DFT results

A zirconium-for-indium substitution (Zr(In)) in Al₃InP₄ (P4̄3m) (alloy with ordered site occupancies) was studied in hybrid DFT (HSE06), where its distance from the Zr atom to its nearest neighbour, P (charge +1) equals 2.52 Å, its displacement of the Zr atom from the lattice site (charge +1) equals 0.02 Å, its distance from the Zr atom to its nearest neighbour, P (charge 0) equals 2.53 Å and its displacement of the Zr atom from the lattice site (charge 0) equals 0.01 Å.
Zr on Al's site in InAlP2 (P-4m2) was studied in DD-RSH-CAM, where its distance from the Zr atom to its nearest neighbour, P (charge 0) equals 2.54 Å, its displacement of the Zr atom from the lattice site (charge 0) equals 0.01 Å, its distance from the Zr atom to its nearest neighbour, P (charge -1) equals 2.54 Å and its displacement of the Zr atom from the lattice site (charge -1) equals 0.02 Å.